Computed values

1. HfTiTaN3 (space group I4mm): r2SCAN density 11.60 g/cm³, mean distance to the nearest neighbour 2.138 Å, lattice constant a 3.101 Å, lattice constant c 13.38 Å, mean distance from the Ta site to its 6 nearest neighbours 2.214 Å
2. rhombohedral lanthanum aluminate (space group R$\bar{3}$c): r2SCAN lattice constant a 5.364 Å, lattice constant c 13.10 Å, density 6.529 g/cm³, mean distance to the nearest neighbour 2.025 Å, shortest distance from Al to its first shell of neighbours 1.901 Å, longest distance from Al to its first shell of neighbours 1.901 Å [lab value: a = 3.793 Å (perovskite, pseudocubic lattice parameter), density = 6.532 g/cm³ (perovskite, from unit-cell volume)]
3. LaCu$_{2}$GaGe (space group I4mm): PET-OMAD-S (machine-learned potential) (remark: without LO-TO splitting) highest zone-center phonon 204 cm-1
4. TiPt$_{2}$Se$_{4}$Te$_{2}$ (space group P$\bar{3}$m1), +2% uniaxial strain along [11-20]: v2-sregTM density of states within about 0.2 eV of the Fermi level 0.348 states/eV per atom, spin polarisation near the Fermi level 55.13 %, largest spin moment on one atom 0.254 μB